| compound | space group | method | L* value | CIELAB a* (+ red, − green) | yellowness (b*) | CIELAB chroma C* |
|---|---|---|---|---|---|---|
| Fe1 Mn2 Zn1 | P4mm, no. 99 | r2SCAN | 79 | 6 | 2 | 6 |
| Mo2 Ni1 Rh6 | C2/m, no. 12 | r2SCAN | 88 | 0.00 | -1 | 1 |
| Au1 Ca4 Pt1 | C2/c, no. 15 | r2SCAN | 85 | -3 | 7 | 8 |
| Ag1 Au1 Ca1 Sr1 | Amm2, no. 38 | r2SCAN | 79 | 3 | 2 | 3 |
| Pt1 Ru1 Sc2 | P4/mmm, no. 123 | r2SCAN | 76 | 6 | 13 | 14 |
| Pd1 Si2 Sr1 Zn1 | I-4m2, no. 119 | r2SCAN | 69 | -3 | -4 | 5 |
| Mn3Rh4Sn | I4/mmm | r2SCAN | 77 | -1 | 9 | 9 |
| Ag2 Ba1 Sr1 Zn2 | P-3m1, no. 164 | r2SCAN | 85 | -1 | -1 | 1 |
| La2Ni3PdP4 | P-4m2 | r2SCAN | 73 | 4 | 0.00 | 4 |
| Sr2PdPt | P21/m | r2SCAN | 70 | 4 | -2 | 5 |
| LaRu2Al3 | Cmcm | r2SCAN | 77 | 2 | 8 | 8 |
| Ca2 Hg1 Pd2 | Immm, no. 71 | r2SCAN | 77 | -1 | 10 | 10 |